Simulation summary

Be on C's site next to O on C's site in C (Fd-3m) (charge -1, spin 1/2, about Cs symmetry, nucleus: C with 3 C at 1.48 to 1.49 Å, with the most spin) was studied in DD-PBE0 on HSE06 geometries, where its A_iso(¹³C) equals 153 MHz, its dipolar part of the ¹³C hyperfine interaction, (A∥ − A_iso)/2 equals 78.2 MHz and its integrated spin magnetization in the atom's Voronoi volume equals 0.661 electrons. Be on the Si site (Be_Si) in 4H-silicon carbide (No. 186) (4H polytype, charge -1, spin 1/2, on the hexagonal site of Si, about Cs symmetry, nucleus: C with 4 Si at 1.89 to 1.90 Å, 2.95 Å from the atom with the most spin, mean of 2 alike) was studied in r2SCAN on HSE06 geometries (remark: in a test radical the isotropic part was over 25% off the all-electron value), where its A_iso(¹³C) equals 15.7 MHz and its dipolar part of the ¹³C hyperfine interaction, (A∥ − A_iso)/2 equals 5.84 MHz.